DFT results

crystal & space group & system & theory & remark & result \\
\hline
I1 Sb1 Zn1 & C2/c & Ag-for-Zn substitution, 1 out of 10 & LDA & doubtful: it includes the strain energy of another functional's geometry & substitution energy E_sub 0.6 eV \\
Au5 Pd2 Zn1 & Pbam & - & HSE06 & - & DOS within ~0.4 eV of EF 0.216 states/eV per atom \\